Ta₂VN₃ in P-6m2 / PBEsol / DOS near EF (about ±0.4 eV): 0.133 states/eV per atom
MoCoNi2Si5 in I-4m2 / r²SCAN / DOS near EF (about ±0.4 eV): 0.402 states/eV per atom